First-principles data

Within RPBE on rescaled r2SCAN geometries, F bound to the C vacancy in Ti$_{2}$CN (space group I4$_{1}$/amd, No. 141) (remark: not checked against measurements; the lowest interstitial has a host atom off its site, which may take a high barrier to reach; in the undisturbed crystal it would dissolve less, bind to vacancies much more strongly and perhaps move faster; the lone vacancy reconstructs, with one N atom moved from its own site to a site of C) is found to have a common logarithm of the vacancy content per matrix atom that puts half of the F in F–vacancy complexes at 100 °C of -58.8, a common logarithm of the vacancy content per matrix atom that puts half of the F in F–vacancy complexes at 400 °C of -32.5 and a common logarithm of the vacancy content per matrix atom that puts half of the F in F–vacancy complexes at 800 °C of -20.4. F bound to the Ti vacancy in TiTaN$_{2}$ (space group I4$_{1}$/amd, No. 141) was studied in RPBE on rescaled r2SCAN geometries (remark: not checked against measurements; the real crystal is probably full of vacancies, unlike this ideal one), where its common logarithm of the vacancy content per matrix atom that puts half of the F in F–vacancy complexes at 100 °C equals -19.8, its common logarithm of the vacancy content per matrix atom that puts half of the F in F–vacancy complexes at 400 °C equals -11.2 and its common logarithm of the vacancy content per matrix atom that puts half of the F in F–vacancy complexes at 800 °C equals -7.2.